formula	symmetry	theory	V/N [Å^3/atom]
Ni3CoAgNb	No. 160	DFT (LDA)	11.9